DFT results

harmonic transition-state theory on RPBE//rev-vdW-DF2 gives the reaction Ta(N(CH3)2)4(NH)* → Ta(N(CH3)2)4* + NH* on N-terminated ε-TaN(10-11) (remark: no saddle was found on the path) a log10 of the forward rate constant in s⁻¹ (200 °C) of 8.5, a log10 of the forward rate constant in s⁻¹ (300 °C) of 9.3, a log10 of the forward rate constant in s⁻¹ (400 °C) of 9.9 and a log10 of the backward rate constant in s⁻¹ (300 °C, per site at unit coverages) of 5.0.